DFT results

According to r²SCAN, the (10-10) surface of Ti3NbIn2N2 (space group P3m1) (remark: on the first side of (10−10), next to Ti) has a r2SCAN activation energy for dissociation of adsorbed NH3 of 1.01 eV and a NH3 dissociation TS energy (r2SCAN) of -0.003 eV. At the r²SCAN level, a (001)-oriented tetragonal La6O2Sn3 surface (space group I4/mmm, #139) (remark: on (001), N next to La, H to La and Sn) shows a r2SCAN activation energy for dissociation of adsorbed NH3 of 1.11 eV, a r²SCAN barrier height Eb for dissociative chemisorption of gaseous NH3 of 0.28 eV, a dissociative chemisorption energy of NH3 with fragments on neighbouring sites at the r²SCAN level of -0.25 eV and a NH3 dissociation TS energy (r2SCAN) of 0.283 eV.